Computed values

Q: What does r2SCAN give for Ni_i in α-aluminum(III) oxide in R-3c, No. 167 (charge +2, 2 unpaired electrons)?
A: The distance between Ni and its 6 nearest O neighbours is 1.97 Å, the longitudinal force constant ΦL(Ni–O) for the 6 O atoms nearest to Ni is 8.1 eV/Å², the distance between Ni and its 2 nearest Al neighbours is 2.24 Å and the longitudinal force constant ΦL(Ni–Al) for the 2 Al atoms nearest to Ni is 9.6 eV/Å².

Task: estimate the collision-limit rate theory on PBE0-D3(BJ)//ωB97X-D3(BJ) result for the gas-phase formation of HfHF3 and Al(CH3)2F from HfF4 and AlH(CH3)2 via ligand exchange (remark: not checked against measurements; no saddle was found, and the real rate may be far lower; one step's saddle wasn't found in DFT; the pair may be trapped as a complex).
Answer: log10 k∞ at 100 °C (upper limit, k∞ in cm³ molecule⁻¹ s⁻¹) -11.6, log10 k∞ at 200 °C (upper limit, k∞ in cm³ molecule⁻¹ s⁻¹) -11.0, log10 k∞ at 300 °C (upper limit, k∞ in cm³ molecule⁻¹ s⁻¹) -10.6 and log10 k∞ at 400 °C (upper limit, k∞ in cm³ molecule⁻¹ s⁻¹) -10.3